Computed values

Calculations on bond cleavage in CH₃CH₂I* to yield CH₂CH₂I* and H* on Rh(111) with an acetylacetonate adlayer of 1.9 ligands nm⁻² (1.57 nm² cell, acac: acetylacetonate) with harmonic transition-state theory on rev-vdW-DF2 (remark: this method missed its lab check on clean surfaces' barriers; any barrier to entering the layer is left out) yield a log10 of the reactive sticking probability at 300 °C, assuming no blocking by the layer of -1.5. With r2SCAN+rVV10, we obtain for a surface Cl atom (bonded to Ge, and to Ga of the adsorbate; 0.2 Å above the adsorbate-free surface's top heavy atom) beside reacted GaMe3 (split into C2H6ClGa (with Cl from the slab, on Cl) and CH3 (on Ge)) on chlorine-passivated Si₀.₅Ge₀.₅(100)-2×1 surface (one Cl on each dimer atom) (adsorbed at an areal density of 0.82/nm²) (remark: one random arrangement of the alloy; other products may be lower) a bond distance R(Cl–Ge) of 2.26 angstrom and a Cl–Ga bond length to the adsorbate of 2.54 angstrom. With HISS, we obtain for a F-for-O substitution in theta-alumina [C2/m, no. 12] (3-coordinate O site, mean O–Al bond length 1.79 Å, spin-only moments 0 μB (charge +1) and 1 μB (charge 0), charge +1 in a higher-lying local minimum) (remark: one charge is never the lowest (negative U); from an extrapolated curve; such values missed their lab check) an energy released on relaxing charge state 0 from the equilibrium geometry of charge state +1 to its own of 2.92 eV and a Huang–Rhys factor S for relaxation in charge state 0 from the geometry of charge state +1 of 49. Calculations on the reaction Si-Si + HCl → Si-Cl + H-Si of one molecule with one Si-Si bond in Si-rich a-SiN:H with 13 at.% H (Si₅₂N₅₆H₁₆ model) (single Si–Si bond (2.43 Å) chosen for a low TS energy, attacked Si with 3 N and 1 Si neighbours, leaving Si with 1 H, 2 N and 1 Si neighbours at angles of 106°, 110° and 117° to the bond) with r2SCAN+rVV10 (remark: the glass is a bond-switching model; other bonds change too; the attacked bond doesn't fully break) yield a zero-point energy correction to the reaction energy (relative to the free gas and the empty glass) of 0.16 eV. Calculations on an F atom (bonded to C, and to Si of the surface) of intact adsorbed hexafluorobutadiene on pristine β-Si₃N₄(0001) (adsorbed at an areal density of 0.67/nm²) with r2SCAN ΔSCF on r2SCAN+rVV10 geometries (remark: not checked against measurements; the surface is metastable, as it has a lower form; at best metastable, as a reacted form is lower) yield an initial-state part of the F 1s shift (relative to F bonded to C in gaseous C4F6, 1.35 Å from its heavy neighbour) of 3.62 eV. Calculations on the H interstitial paired with the H interstitial in zinc blende cadmium telluride (charge 0, D2d symmetry, atom: the other of the defect's two H, with 1 H as neighbours) with DFT-r2SCAN yield a largest principal self-force constant with all other atoms frozen of 33.8 eV/Å², an on-site force constant along the intermediate principal axis (all other atoms fixed) of 0.69 eV/Å² and a harmonic ZPE(H) − ZPE(D) of 51 meV. Calculations on a C atom (bonded to 3 H and C; one of 6 alike) of intact adsorbed SiH2(NHtBu)2 on clean, distorted cubic TaN(100) surface (adsorbed at an areal density of 0.65/nm²) with RPBE ΔSCF on r2SCAN+rVV10 geometries (remark: its lab check passed, but had no case like this; the thin slab distorts; the surface is metastable, as it has a lower form; the slab is probably too thin, so it may be 0.4 eV off; the hole is probably overscreened in this small cell) yield a C 1s core-level binding energy relative to EF (calibrated against one experimental peak) of 286.19 eV. With RPBE//rev-vdW-DF2, we obtain for Si₃H₈* → SiH₃SiH₂* + SiH₃* on silicon-terminated tetragonal WSi₂(112) with 4.8 preadsorbed CH₃/nm² (1.24 nm² surface supercell) (remark: not checked against measurements; the layer rearranges into a higher form than its reference, and a lower one may exist) an energy change of the surface reaction, each species adsorbed on its own of 1.79 eV. Calculations on N on As's site next to Se on As's site in zinc-blende GaAs [F-43m] (charge 0, spin 1/2, about Cs symmetry) with PBEsol on HSE06 geometries (remark: this charge is never the stable one; the cell is far too small for this state) yield a total spin population on the As atoms of 0.40 electrons, a total spin population on the Ga atoms of 0.53 electrons, a total spin population on the N atoms of 0.05 electrons and a total spin population on the Se atoms of 0.01 electrons. With r2SCAN+rVV10, we obtain for one triplet O2 molecule in CaMgSi₂O₆ with an amorphous structure (lowest-energy interstitial site of one cell, centre 2.75 Å from the nearest pristine host atom, shortest contact with the host O···Mg 2.72 Å, static configuration) (remark: a learned potential made the glass; the search can miss sites where the gas takes an electron or reacts) a harmonic wavenumber ν̃ of the highest-frequency guest mode in a rigid glass matrix of 1630 cm-1, an ω_harm of the guest (2nd highest mode, fixed host) of 140 cm-1, a 3rd highest harmonic frequency from the guest-only partial Hessian of 120 cm-1, a 4th highest harmonic frequency of the guest (host atoms fixed) of 90 cm-1, a 5th highest harmonic frequency of the guest (host atoms fixed) of 70 cm-1 and a 6th highest harmonic frequency of the guest (host atoms fixed) of 60 cm-1. Calculations on a Mn-for-Ge substitution in alpha-germanium selenide with DD-RSH-CAM (remark: this charge state isn't settled) yield a nearest-neighbour Mn–Se distance, charge state 0 of 2.61 angstrom, a Mn off-site displacement, q = 0 of 0.57 angstrom, a nearest-neighbour Mn–Se distance, charge state -2 of 2.60 angstrom and a Mn off-site displacement, q = -2 of 0.65 angstrom. With HSE06 on r2SCAN+rVV10 geometries, we obtain for GaN in the flat-layer P6_3/mmc-type hexagonal structure (planarity imposed), with Be on 4.17% and Si on 4.17% of cation sites (zero external stress, random alloy modelled by one Ga₄₄Be₂Si₂N₄₈ SQS) (remark: this method missed its lab check) a theoretical band gap (counting any defect levels) of 2.8 eV. With DD-RSH-CAM, we obtain for a Pt-for-Al substitution in InAlP₂ [P4̄m2, no. 115] a free-to-bound emission linewidth at room temperature (electron capture in charge state 0) of 0.26 eV. With PBEsol on r2SCAN geometries, we obtain for cobalt interstitial in amorphous LaAlO₃ (charge q = -1, EF − E_VBM = Eg/2, mean of the per-cell minimum-energy sites) (remark: not checked against measurements; a learned potential made the glass) a formation energy in the Co-rich limit (bulk Co reference) of 3.57 eV and a solution energy relative to a free Co atom of -2.25 eV. With optB88-vdW//rev-vdW-DF2, we obtain for H₂(ads) → 2 H(ads) on the Ru(0001) surface with a preadsorbed Me-amd coverage of 3.1 nm⁻² (1.59 nm² cell, Me-amd: N,N'-dimethylacetamidinate) (remark: not checked against measurements; an adsorbed state may be short-lived) an energy change of the surface reaction, each species adsorbed on its own of -0.79 eV. Calculations on Si-site Al at the 30° C-core Shockley partial in silicon carbide (SiC) [F4̄3m, no. 216] (Burgers vector 1/6⟨112⟩, line along ⟨110⟩, glide plane (111), core structure: glide set, with its core atoms paired along the line, one defect per 12.3 Å of line) with DFT-r2SCAN yield a shortest bond length of Al at the dislocation core in the -1 charge state of 1.95 angstrom, a Loewdin partial charge of the aluminum atom at the dislocation core, for overall defect charge -1 of 0.81 e, a distance of the lowest-energy site from the dislocation core centre, charge state -1 of 2.7 angstrom and an excess Voronoi volume, in the undecorated dislocation core, of the lowest-energy site for defect charge -1 of 6.4 %. With harmonic transition-state theory on rev-vdW-DF2, we obtain for the rearrangement cyclo[C(CH₃)N(CH₃)SiHN(CH₃)]* → SiHN(C(CH₃)(NCH₃))(CH₃)* on Ni (111) (remark: this method missed its lab check on barriers; a lower path, on which other bonds change too, may exist) a decadic logarithm of the forward rate coefficient in s⁻¹ at 200 °C of 10.4, a decadic logarithm of the forward rate coefficient in s⁻¹ at 300 °C of 10.8, a decadic logarithm of the forward rate coefficient in s⁻¹ at 400 °C of 11.1 and a log10 of the reverse rate constant in s⁻¹ at 300 °C of 7.7. Calculations on tetragonal (P42/nmc) HfO₂ co-doped with 6.25 at.% La and 6.25 at.% V (cation basis) (zero external stress, random alloy modelled by one Hf₂₈La₂V₂O₆₄ SQS) with DFT-r2SCAN (remark: not checked against measurements; the tetragonal cell is distorted, and is tetragonal only on average; the cell is held, and may deform if free) yield a ⟨ε∞⟩ of 4.81. Calculations on an ordered monolayer of the carboxylic acid C5H10O2 (R-COOH → RCOO* + ½ H2, R = butyl) on pristine NiAl(110) with rev-vdW-DF2 (remark: this kind of calculation missed its lab check) yield a molecular surface concentration (3.46 or 4.33, whichever has the lower energy per molecule) of 4.33 molecules/nm². With r2SCAN on HSE06 geometries, we obtain for Mn on Hf's site in HfZrO4 [Pc] (polar orthorhombic phase, Hf and Zr in alternate (001) planes, charge +1, spin 2, about C1 symmetry, nucleus: O with 1 Mn at 1.87 Å and 2 Zr at 2.07 to 2.22 Å, 1.87 Å from the atom with the most spin) (remark: a state with opposed spins is lower; the ground state is unsure; in a test radical the isotropic part was over 25% off the all-electron value) an isotropic ¹⁷O HFCC of -2.23 MHz and an A_dip(¹⁷O) (A∥ = A_iso + 2A_dip) of 2.69 MHz. Calculations on a Ga atom (bonded to 4 O; to 5 O without the defect; 3.87 Å from the defect) at an O vacancy (charge +2; the missing O was bonded to 3 Ga; nearest metals Ga at 2.1 Å, Ga at 2.5 Å, Ga at 2.8 Å, Ga at 3.1 Å and Ga at 3.2 Å) in amorphous In-Ga oxide (In:Ga = 1:5) with LAK on r2SCAN geometries (remark: such values missed their lab check; a learned potential made the glass) yield a ⁷¹Ga quadrupolar coupling constant C_Q of 24.5 MHz. With r2SCAN+rVV10, we obtain for a C atom (in C2H5; bonded to 2 H and C, and to Al of the surface) of reacted AlEt3 (split into C4H10Al (on Al and N) and C2H5 (on Al)) on clean AlN(101̄0) surface (adsorbed at an areal density of 1.08/nm²) (remark: other products may be lower) a minimum C–H bond length of 1.09 angstrom, a longest C-H bond distance of 1.10 angstrom, a d(C–C) of 1.54 angstrom, an adsorbate–substrate bond distance d(C–Al) of 2.02 angstrom and a height above the topmost non-hydrogen atom of the adsorbate-free surface of 2.0 angstrom. Calculations on the B interstitial in ditantalum nitride (Ta₂N) [P3̄1m, no. 162] (stablest configuration, B reservoir: α-rhombohedral B) with r2SCAN+rVV10 on rescaled r2SCAN geometries (remark: not checked against measurements; the lowest interstitial has a host atom off its site, which may take a high barrier to reach; in the undisturbed crystal it would dissolve less, bind to vacancies more strongly and perhaps move faster) yield a dissolution energy neglecting zero-point vibrations of 0.10 eV. With DFT-r2SCAN, we obtain for a Si-for-Y substitution paired with a Ca-for-Y substitution in cubic yttrium oxide [Ia3̄, no. 206] (charge 0, C1 symmetry, atom: the defect's Si, with 4 O as neighbours) a largest principal self-force constant with all other atoms frozen of 38.6 eV/Å², an on-site force constant along the intermediate principal axis (all other atoms fixed) of 33.4 eV/Å² and a self-force constant along the softest principal axis with the rest of the lattice frozen of 31.6 eV/Å².